We ran r²SCAN on an extra C atom in amorphous Ti42C17N41 (in one cell, at the highest saddle of the easiest endless path, with nearby atoms N 2.03, Ti 2.05, Ti 2.08, Ti 2.10, Ti 2.21, N 2.27, Ti 2.30 Å away) (remark: a learned potential made the glass) and found that its lowest of three C normal-mode frequencies (imaginary), host fixed is 177 cm^-1, its frequency of the second-lowest of the three carbon vibrational modes with the host held fixed is 547 cm^-1 and its highest of the three C vibrational frequencies with host atoms fixed is 651 cm^-1.